Calculated properties

formula  space group  case  theory  remark  result
Mn3Pt  P63/mmc  (0001) surface, 5.9 Å film  LDA  doubtful  average nearest-neighbor distance 2.323 Å; distance between the top and bottom atomic planes of the slab 3.900 Å; minimum nearest-neighbour distance 2.213 Å
Pb4I7Br  -  sheet  LDA  -  average nearest-neighbor distance 3.114 Å; thickness between the outermost atoms 3.765 Å; length of lattice vector a 8.865 Å; mean interatomic distance between iodine and its 3 nearest neighbouring atoms 3.177 Å; mean interatomic distance between bromine and its 3 nearest neighbouring atoms 2.995 Å
AlB2-type titanium diboride (11-20)  -  film thickness 10.6 Å  PBEsol  -  average nearest-neighbor distance 1.929 Å; distance between the top and bottom atomic planes of the slab 9.074 Å; minimum nearest-neighbour distance 1.687 Å
NbTiC2 (11-20)  R-3m, No. 166  film thickness 6.2 Å  PBEsol  -  average nearest-neighbor distance 2.071 Å; distance between the top and bottom atomic planes of the slab 4.589 Å; minimum nearest-neighbour distance 2.031 Å
ordered Hf0.5Ti0.5Si2 (110)  F222, No. 22  film thickness 6.3 Å  PBEsol  -  average nearest-neighbor distance 2.486 Å; distance between the top and bottom atomic planes of the slab 5.615 Å; minimum nearest-neighbour distance 2.420 Å
NiPdGe2 (010)  Pmc2_1, No. 26  film thickness 18.0 Å  r²SCAN  -  average nearest-neighbor distance 2.396 Å; distance between the top and bottom atomic planes of the slab 16.88 Å; minimum nearest-neighbour distance 2.346 Å
LaYO3  P3m1  (11-20) surface, 7.6 Å film  PBE  -  average nearest-neighbor distance 2.221 Å; distance between the top and bottom atomic planes of the slab 5.970 Å; minimum nearest-neighbour distance 2.148 Å
AgPS3 (110)  C2/m, No. 12  film thickness 5.7 Å  PBE  -  average nearest-neighbor distance 2.119 Å; distance between the top and bottom atomic planes of the slab 3.428 Å; minimum nearest-neighbour distance 1.992 Å
HfTiO4  P21  (001) surface, 5.0 Å film  PBEsol  -  average nearest-neighbor distance 1.938 Å; distance between the top and bottom atomic planes of the slab 4.372 Å; minimum nearest-neighbour distance 1.890 Å
TaGa2Al  I-4m2  (100) surface, 3.8 Å film  PBEsol  -  average nearest-neighbor distance 2.648 Å; distance between the top and bottom atomic planes of the slab 2.434 Å; minimum nearest-neighbour distance 2.635 Å
ordered Ti0.5Zr0.5 (100)  Pmmn, No. 59  film thickness 9.2 Å  PBEsol  -  average nearest-neighbor distance 2.837 Å; distance between the top and bottom atomic planes of the slab 7.744 Å; minimum nearest-neighbour distance 2.794 Å
trigonal tellurium (0001)  P3_121, No. 152  film thickness 11.9 Å  PBEsol  doubtful  average nearest-neighbor distance 3.041 Å; minimum nearest-neighbour distance 3.039 Å
Nb2CN (11-20)  P3m1, No. 156  film thickness 8.1 Å  PBEsol  -  average nearest-neighbor distance 1.997 Å; distance between the top and bottom atomic planes of the slab 6.632 Å; minimum nearest-neighbour distance 1.948 Å
ZnCd2STe2 (11-20)  P3m1, No. 156  film thickness 4.3 Å  PBEsol  -  average nearest-neighbor distance 2.508 Å; distance between the top and bottom atomic planes of the slab 3.059 Å; minimum nearest-neighbour distance 2.445 Å
PbMg (001)  C2/m, No. 12  film thickness 10.7 Å  PBE  -  average nearest-neighbor distance 3.139 Å; distance between the top and bottom atomic planes of the slab 8.308 Å; minimum nearest-neighbour distance 3.127 Å
AlB2N3 (100)  I-4m2, No. 119  film thickness 5.4 Å  PBEsol  -  average nearest-neighbor distance 1.502 Å; distance between the top and bottom atomic planes of the slab 6.741 Å; minimum nearest-neighbour distance 1.414 Å
D022 titanium trialuminide (100)  I4/mmm, No. 139  film thickness 11.5 Å  PBE  -  average nearest-neighbor distance 2.718 Å; distance between the top and bottom atomic planes of the slab 9.716 Å; minimum nearest-neighbour distance 2.702 Å
ruthenium (001)  Fm-3m, No. 225  film thickness 5.6 Å  PBEsol  -  average nearest-neighbor distance 2.615 Å; distance between the top and bottom atomic planes of the slab 3.625 Å; minimum nearest-neighbour distance 2.615 Å
Pd  Fm-3m  (110) surface, 9.6 Å film  PBEsol  -  average nearest-neighbor distance 2.681 Å; distance between the top and bottom atomic planes of the slab 8.057 Å; minimum nearest-neighbour distance 2.667 Å
α-beryllium oxide (11-20)  -  film thickness 13.5 Å  PBEsol  -  average nearest-neighbor distance 1.611 Å; distance between the top and bottom atomic planes of the slab 12.09 Å; minimum nearest-neighbour distance 1.524 Å
ferrous chloride  R-3m, No. 166  freestanding sheet, layer count 3  rev-vdW-DF2  -  average nearest-neighbor distance 2.450 Å; thickness between the outermost atoms 14.62 Å; mean spacing of neighbouring layers 5.899 Å
CoCu4  C2/m  (100) surface, 3.7 Å film  PBEsol  -  average nearest-neighbor distance 2.445 Å; distance between the top and bottom atomic planes of the slab 2.612 Å; minimum nearest-neighbour distance 2.439 Å
CaF2-type cobalt disilicide (111)  -  film thickness 12.3 Å  PBEsol  -  average nearest-neighbor distance 2.282 Å; distance between the top and bottom atomic planes of the slab 10.46 Å; minimum nearest-neighbour distance 2.266 Å
TaNb2N3  P-6m2  (11-20) surface, 4.4 Å film  PBEsol  -  average nearest-neighbor distance 2.090 Å; distance between the top and bottom atomic planes of the slab 2.762 Å; minimum nearest-neighbour distance 2.034 Å
NiCo4Fe5 (110)  P4/mmm, No. 123  film thickness 7.9 Å  PBEsol  -  average nearest-neighbor distance 2.379 Å; distance between the top and bottom atomic planes of the slab 6.186 Å; minimum nearest-neighbour distance 2.332 Å
molybdenum diphosphide (010)  Cmc2_1, No. 36  film thickness 22.3 Å  r²SCAN  -  average nearest-neighbor distance 2.264 Å; distance between the top and bottom atomic planes of the slab 21.26 Å; minimum nearest-neighbour distance 2.140 Å
ScSrSi4 (100)  I-4m2, No. 119  film thickness 4.2 Å  r²SCAN  -  average nearest-neighbor distance 2.532 Å; distance between the top and bottom atomic planes of the slab 3.044 Å; minimum nearest-neighbour distance 2.322 Å
FeLiP (100)  P4/nmm, No. 129  film thickness 5.5 Å  PBE  doubtful  average nearest-neighbor distance 2.307 Å; distance between the top and bottom atomic planes of the slab 3.748 Å; minimum nearest-neighbour distance 2.143 Å
ordered PtGe0.5Si0.5  -  (010) thin film, slab thickness of about 12 Å, indexed in the ordered cell, Ge atoms nearest the surface replaced with Pd  PBE  -  average nearest-neighbor distance 2.392 Å; thickness between the outermost atoms 10.68 Å; distance from a substituted site to the nearest host atom in the film 2.438 Å
calcium iodide (001)  Pnnm, No. 58  film thickness 6.8 Å  r²SCAN  -  average nearest-neighbor distance 3.040 Å; distance between the top and bottom atomic planes of the slab 4.764 Å; minimum nearest-neighbour distance 3.029 Å
AuAg3  -  (111) thin film, thickness ~9 Å, Al replacing the outermost Au atoms  PBEsol  -  average nearest-neighbor distance 2.826 Å; thickness between the outermost atoms 7.045 Å; distance from a substituted site to the nearest host atom in the film 2.785 Å
VTaO5 (010)  P2_1/m, No. 11  film thickness 9.3 Å  r²SCAN  -  average nearest-neighbor distance 1.775 Å; distance between the top and bottom atomic planes of the slab 8.492 Å; minimum nearest-neighbour distance 1.579 Å